When NS₂V₆ (C2/m) is calculated with DFT (r2SCAN), the density of states at the Fermi energy is 0.71 per eV per atom.
We ran r2SCAN+rVV10 on Ac₂S₆Tl₂U (C2/m) and found that its energy above the convex hull is 124 meV atom⁻¹, its E_coh per atom is 5.05 eV per atom, its ρ is 6.16 g/cm³ and its formation enthalpy with spin-orbit coupling is -1.670 eV per atom.
When Al₂BaMg₂ (I4/mmm) is calculated with DFT (r2SCAN), the Drude plasma energy ħΩ_p is 4.54 eV, the √⟨v_F²⟩ is 6.88 ×10⁵ m/s, the product of electrical resistivity ρ and carrier mean free path λ is 16.9 ×10⁻¹⁶ Ω m², the lowest Drude plasma frequency is 4.09 eV, the largest principal value of ω_p is 5.33 eV and the resistivity–mean free path product along the best axis is 13.3 ×10⁻¹⁶ Ω m².
We ran r2SCAN+rVV10 on GaIn₂Te₄ (I4̄2m) and found that its formation energy from the elements is -0.32 eV per atom.
We ran DFT (r2SCAN) on Ti₂ZnZr₂ (C2/c) and found that its ρλ product along the least favorable axis is 33.1 ×10⁻¹⁶ Ω m².
When As₂O₆Rh (C2/m) is calculated with DFT (r2SCAN), the compression modulus is 177 GPa.
When C₈H₁₃NO₂ (P2₁) is calculated with r2SCAN+rVV10, the splitting of the top two valence bands is 0.01 eV.
When Cl₆In₂K₃Tl (C2/m) is calculated with r2SCAN+rVV10 shifted to the HSE06 gap, the refractive index in the long-wavelength limit is 1.85, the electronic dielectric constant is 3.43, the index of refraction at 589 nm is 1.91, the optical anisotropy Δn in the long-wavelength limit is 0.008, the Δn(589 nm) is 0.006 and the Abbe number V_d is 19.